Formula & Symmetry & System & Theory & Remark & Pt-O bond length (most elongated bond of this type) under a shear strain of 0% [angstrom] & Pt-O bond length (most elongated bond of this type) under a shear strain of 1.4% [angstrom] & Pt-O bond length (most elongated bond of this type) under a shear strain of 3.5% [angstrom] & Pt-O bond length (most elongated bond of this type) under a shear strain of 7% [angstrom] & Pt-O bond length (most elongated bond of this type) under a shear strain of 10.5% [angstrom] & Pt-O bond length (most elongated bond of this type) under a shear strain of 14% [angstrom] \\
\hline
rhombohedral CoO$_2$Pt & R$\bar{3}$m, no. 166 & delafossite structure, in shear on (0001) along [0-110], other stresses relaxed & DFT-r2SCAN & run without spin, though a magnetic state lies lower at the highest stress & 1.999 & 1.999 & 2.000 & 2.003 & 2.007 & 2.014 \\